Simulation summary

1. rhombohedral Ge2SSe (R-3m, #166), under an applied pressure of 4 GPa: PET-OMAD-S (machine-learned potential) volume per atom 19 Å³/atom